With PBE, we obtain for PZT 50/50 (Pb2ZrTiO6) [P4/mmm] (remark: doubtful) an electron effective mass of 0.28 m_e.
With PBEsol, we obtain for TiSi3O8 [R-3m] an electron effective mass of 3.97 m_e.
With LDA, we obtain for cesium hexafluorozirconate (Cs2ZrF6) [P-3m1] (remark: doubtful) an electron effective mass of 3.57 m_e.
With LAK, we obtain for TlBiSe2 [R-3m] an electron effective mass of 0.18 m_e.
Calculations on Ba2SrZr3O9 [Cmmm] with RPBE yield an electron effective mass of 0.51 m_e.
Calculations on B3SbP2 [Cc] with revTPSS yield an electron effective mass of 0.29 m_e.
Calculations on GaAl2B2N5 [R3m] with PBEsol yield an electron effective mass of 0.40 m_e.
Calculations on Ga4B3P7 [Cm] (+3% uniaxial strain along [001], other dimensions held) with PBEsol yield an electron effective mass of 0.32 m_e.
Calculations on LuGaO3 [P63/mmc] (+2.25% shear strain between [0001] and [11-20]) with LAK yield an electron effective mass of 0.34 m_e.
With GLLB-SC, we obtain for HZO (HfZrO4) [Pc] (-1.5% (001) biaxial strain, out-of-plane dimension fixed) an electron effective mass of 2.28 m_e.
Calculations on Hf3ZrO8 [P-4m2] (+1.5% biaxial strain in the (100) plane, other dimensions held) with PBEsol yield an electron effective mass of 0.98 m_e.
With PBEsol, we obtain for KN3 [P4/mmm] (on the lattice of RbN3) an electron effective mass of 0.72 m_e.